First-principles data

compound & space group & case & method & remark & E$_f$ [eV] \\
\hline
LaYO3 & P-6m2 & neutral Y vacancy, 30-atom cell, from the pure elements & SevenNet-0 (machine-learned potential) & - & 11.2 \\
CuIn$_5$Se$_8$ & C2 & Va$_{\mathrm{Se}}^{0}$ (site 3 of 4), 28-atom supercell, elemental reference states & WC & doubtful: it includes the strain energy of another functional's geometry & 1.5 \\